Formula; Symmetry; Method; Mean electron mass by G0W0 [mₑ]
Ag2SiF6; C2/m; G0W0@r²SCAN, with spin-orbit coupling where it matters, averaged at 300 K, over all directions; 0.547